Calculated properties

We ran r2SCAN+rVV10 on STa in P6$_{3}$/mmc, hexagonal and found that its net magnetic moment μ is 0.0 μ_B/atom.
We ran r2SCAN meta-GGA on Ni$_{2}$Sc$_{2}$Sn in P4/mbm, tetragonal and found that its net magnetic moment μ is 0.0 μ_B/atom.
We ran r2SCAN meta-GGA on Au$_{3}$Ga$_{2}$Y in C2/m, monoclinic and found that its net magnetic moment μ is 0.0 μ_B/atom.
When B$_{3}$LaNiO$_{7}$ in Cmme, orthorhombic is calculated with r2SCANh, the net magnetic moment μ is 0.0 μ_B/atom.
We ran r2SCAN+rVV10 on Cs2P3 in Fmmm and found that its net magnetic moment μ is 0.0 μ_B/atom.
We ran r2SCAN meta-GGA on Hf$_{12}$O$_{32}$OsSn$_{3}$ in C2, monoclinic (remark: the magnetic order is undecided) and found that its net magnetic moment μ is 0.0 μ_B/atom.
We ran r2SCAN meta-GGA on YSc5N6 in C2/m and found that its net magnetic moment μ is 0.0 μ_B/atom.
We ran r2SCAN meta-GGA on Al$_{3}$MgSc$_{5}$ in P6$_{3}$/mcm, hexagonal (remark: the magnetic order is undecided) and found that its net magnetic moment μ is 0.1 μ_B/atom.
We ran r2SCAN+rVV10 on Li$_{2}$Se$_{2}$ in P$\bar{1}$, triclinic and found that its net magnetic moment μ is 0.0 μ_B/atom.
When CO$_{2}$Sr in Imm2, orthorhombic is calculated with r2SCAN meta-GGA, the net magnetic moment μ is 0.0 μ_B/atom.
We ran r2SCAN meta-GGA on Ru$_{2}$Y$_{5}$ in C2/c, monoclinic and found that its net magnetic moment μ is 0.0 μ_B/atom.
When ordered Mg$_{0.25}$Cd$_{0.25}$Zn$_{0.5}$S in I$\bar{4}$2m, tetragonal is calculated with r2SCAN+rVV10, the net magnetic moment μ is 0.0 μ_B/atom.